{"formula": "trigonal Ba2TeCl2", "sg": "P-3m1", "case": "ion: Cl, by: vacancy, directions: 1", "xc": "a learned potential (on structures that it relaxed and DFT didn't)", "migration barrier for Cl by vacancies along the easiest path, by a learned potential [eV]": 0.25}